Calculated properties

At the DFT-PBEsol level, NaLi2Sn (space group Fm-3m, #225) (compare: mixture) shows a PBEsol band gap of 0.00 eV. According to DFT-PBEsol, HgWS2 (space group P-6m2, #187) (compare: mixture) has a PBEsol band gap of 0.00 eV. At the DFT-PBEsol level, Sn2GeAs2 (space group R-3m, #166) (compare: mixture) shows a PBEsol band gap of 0.00 eV.